First-principles data

Sr2RuSnO6 (P4/mmm, no. 123) by DFT (r2SCAN) → ΔEf -2.24 eV/atom